Simulation summary

1. B5 K2 Na1 O10 Zn1 (space group C2/c): r2SCAN shifted to the HSE06 gap refractive index at 589 nm (along a) 1.53, refractive index at 589 nm (along b) 1.54, refractive index at 589 nm (perpendicular to the ab plane) 1.55
2. Ca1 Pd2 Sn2 (space group C2/m): r2SCAN meta-GGA nearest neighbours (Pd–Sn) 2.64 Å, nearest neighbours (Ca–Pd) 3.18 Å
3. TiPd4Au4 (space group I4/mmm): r2SCAN meta-GGA unscreened plasma energy of free electrons 4.51 eV, least unscreened plasma energy over polarisations 4.34 eV, plasmonic quality −ε1/ε2 at 633 nm 0.46, sunlight absorbed by an opaque piece 34 %, daylight through a 10 nm film 16 %, width of hyperbolic range 0.00 eV
4. Hf2 Ti1 Zn5 (space group I4/mmm): r2SCAN meta-GGA formation energy -0.20 eV/atom
5. Ba4CaZr5O15 (space group P4/mmm): r2SCAN meta-GGA r2SCAN gap without the coupling 3.70 eV
6. Fr3Ca2H7 (space group I4/mmm): r2SCAN meta-GGA formation energy -0.43 eV/atom
7. Ca3SnN (space group Pm-3m): r2SCAN meta-GGA unscreened plasma energy of free electrons 3.06 eV, lowest plasmon 7.22 eV, sunlight absorbed by an opaque piece 67 %, daylight through a 10 nm film 78 %, mean interband ε2 from 800 to 2500 nm 10
8. Fe1 Te6 Ti3 (space group R-3): r2SCAN meta-GGA mean spins with what they induce (Fe) 1.96 μB
9. CsS2AtO8 (space group C2/m): r2SCAN meta-GGA quadrupole coupling size (S) 8.88 MHz, highest NQR line (S) 4.57 MHz, field gradient Vzz (At) -489 ×10²¹ V/m², field gradient's asymmetry (At) 0.07
10. C16H40Br6Mg4O5 (space group I-4): r2SCAN+rVV10 bulk over shear modulus 1.86, longitudinal sound speed 3.01 km/s, transverse sound speed 1.69 km/s, mean sound speed 1.88 km/s, Debye temperature 251 K, minimum lattice thermal conductivity 0.72 W/(m K)
11. Y2W2C3 (space group C2/m): r2SCAN meta-GGA nearest neighbours (W–C) 2.05 Å, nearest neighbours (Y–C) 2.45 Å
12. Cl4 K1 Na3 (space group Cmmm): r2SCAN+rVV10 distance to the next valence band 0.00 eV